Within HSE06 with spin–orbit coupling, the GaPSb (Sb content 62.5%)–AlP heterointerface grown on GaAs(110) is found to have a computed second layer's gap of 2.05 eV. Within HSE06 with spin–orbit coupling, the In<sub>0.9375</sub>Ga<sub>0.0625</sub>As<sub>0.9375</sub>Sb<sub>0.0625</sub>–In<sub>0.3125</sub>Al<sub>0.6875</sub>As<sub>0.375</sub>Sb<sub>0.625</sub> heterointerface grown on InP(001) is found to have a computed second layer's gap of 1.17 eV.